Calculated properties

Compound & Case & Functional & Remark & Total IR intensity of their stretching modes before the reaction step (electric field normal to the surface) [km/mol] \\
\hline
β-Si3N4(0001) with 6.0 NH2 and 6.0 NH per nm² & those unreacted N-H bonds that were held in place (21 per cell) around the step N-Hf(NH2)(NMe2)2* + NH3 → N-Hf(NH2)2(NMe2)* + HNMe2 (earlier: Hf(NMe2)4 binds at N-H and loses NMe2 as HNMe2, then NH3 replaces the grafted group's NMe2 with NH2, releasing HNMe2), 1.5 nm² cell & finite-field PBEsol & not checked against measurements; another conformer than in r2SCAN+rVV10; each bond is taken as a local mode & 165 \\